formula & space group & case & theory & remark & change in the relaxed work of separation per Al atom (its segregation energy from the crystal to the new surface, negative if it embrittles) [eV] & relative change in the relaxed work of separation (from the pure crystal's) [%] \\
\hline
Ru (ruthenium metal) & P6$_3$/mmc, hexagonal & (0001) cleavage with Al replacing Ru atoms at the fracture plane, 15.79 Al atoms/nm² (1 per primitive in-plane cell), charge-neutral supercell, cleaved between atomic layers 2.13 Å apart & RPBE on rescaled r2SCAN geometries & the same calculation in r2SCAN missed its lab check & -0.17 & -8.7 \\